Computed values

Y2CN2O2 in P-3m1, (11-20) surface, 7.4 Å film by PBEsol → surface energy γ 1.0 J m⁻²
Pb2SeO4F2 in C2/c, #15 by LDA → E_f -1.5 eV per atom
yttrium bismuth telluride Y4BiTe3 in Cmmm, #65 by PET-MAD-S 1.6 (machine-learned potential) → mean atomic volume 30 Å³/atom
magnesium ruthenium gallium boride Mg3Ru3Ga2B in P31m, #157, indium at the gallium position (In_Ga), 1 in 6 by PBEsol → energy of substitution 1.0 eV